Computed values

We ran DFT (LDA) on Sc4In3N7 (space group R-3m) (R-3m order with 43% unlike pairs) (remark: doubtful: it includes the strain energy of another functional's geometry) and found that its energy relative to the R-3m ordering with 29% unlike pairs is 11.33 meV atom⁻¹.